1. As substituting for Si at the (011) twin boundary in MnP-type NiSi, one solute atom per 0.66 nm²: r2SCAN (remark: not checked against measurements) E_seg,min (from a substitutional site in bulk NiSi, negative if bound) -0.09 eV